{"compound": "C8H2Cl4O4", "space_group": "C2/m, No. 12", "system": "pressure: 1.5 GPa", "method": "r2SCAN+rVV10", "mh* (harmonic average over directions) [m0]": 3.680}
{"compound": "InSbS3", "space_group": "P3m1, No. 156", "method": "rVV10", "remark": "doubtful", "mh* (harmonic average over directions) [m0]": 0.716}
{"compound": "KNaTl2Cl8", "space_group": "I-4, No. 82", "method": "DFT (PBEsol)", "remark": "doubtful", "mh* (harmonic average over directions) [m0]": 2.579}
{"compound": "W2MoSe6", "space_group": "P-6m2, No. 187", "method": "optB88-vdW", "mh* (harmonic average over directions) [m0]": 0.948}
{"compound": "cubic BaTiO3", "space_group": "Pm-3m", "system": "-0.8% biaxial strain in the (001) plane", "method": "DFT (PBEsol)", "remark": "doubtful", "mh* (harmonic average over directions) [m0]": 1.145}
{"compound": "Li7TaO6", "space_group": "R3, No. 146", "system": "-0.5% (10-10) biaxial strain", "method": "r2SCAN-L", "mh* (harmonic average over directions) [m0]": 1.255}
{"compound": "Mg8SeTe7", "space_group": "Fmm2", "system": "-0.75% biaxial strain in the (100) plane", "method": "WC", "mh* (harmonic average over directions) [m0]": 0.441}
{"compound": "C2H10BN", "space_group": "P2_1/c, No. 14", "system": "pressure: 1.5 GPa", "method": "HSE06+D3", "remark": "doubtful", "mh* (harmonic average over directions) [m0]": 2.691}
{"compound": "NaAuSe", "space_group": "Cmme, No. 67", "method": "N12", "mh* (harmonic average over directions) [m0]": 0.942, "modulus of rigidity (Hill average) [GPa]": 7.64, "Hill Young's modulus EH [GPa]": 20.70, "νH": 0.354, "vL (polycrystal) [km/s]": 2.325}
{"compound": "Cs3Na6SbAs2O12", "space_group": "I222, No. 23", "system": "[010], [001] shear strain component = +3%", "method": "DFT (PBEsol)", "remark": "doubtful", "mh* (harmonic average over directions) [m0]": 2.147}
{"compound": "Na2InBiI6", "space_group": "R3, No. 146", "system": "+0.5% (0001) biaxial strain", "method": "DFT (r2SCAN)", "mh* (harmonic average over directions) [m0]": 0.477}
{"compound": "NiN4H6O4", "space_group": "C2/m", "method": "DFT (r2SCAN)", "remark": "doubtful", "mh* (harmonic average over directions) [m0]": 6.700}
{"compound": "Hf2CN4", "space_group": "P-3m1", "system": "+1% biaxial strain in the (0001) plane", "method": "SCAN+rVV10", "mh* (harmonic average over directions) [m0]": 1.196, "strain energy Es [meV/atom]": 2.169, "mean biaxial stress (tension positive) [GPa]": 3.202}
{"compound": "ZnHfN2", "space_group": "I4_1/amd, No. 141", "method": "GLLB-SC", "mh* (harmonic average over directions) [m0]": 0.631}
{"compound": "C38H40Cl6N6O2S2", "space_group": "P-1, No. 2", "method": "r2SCAN+D3(BJ)", "remark": "doubtful: the cell isn't fully relaxed", "mh* (harmonic average over directions) [m0]": 0.984}
{"compound": "InGaSSe", "space_group": "Pmn2_1, No. 31", "system": "+2% biaxial strain parallel to (001), zero out-of-plane strain", "method": "DFT (LDA)", "remark": "doubtful: it relaxed to a cell whose proportions differ from the given one's by over 8%", "mh* (harmonic average over directions) [m0]": 0.500, "strain energy Es [meV/atom]": 4.449, "mean biaxial stress (tension positive) [GPa]": 1.514}